Calculated properties

We ran HSE06 on interstitial O near the interface of SiO2 on the polar faces of 4H-SiC (0.6 Å into the amorphous SiO2 from interface 2, the C face, (000-1), of 4H-SiC against SiO2, bonded to 1 C + 2 Si at charge +2, bonded to 2 Si at charge -2) (remark: one site in one model; a metastable level; this method missed its lab check) and found that its defect level (-1/-2) above E_V of a-SiO2 is 5.03 eV and its E_CBM(a-SiO2) − ε(-1/-2) is 2.44 eV.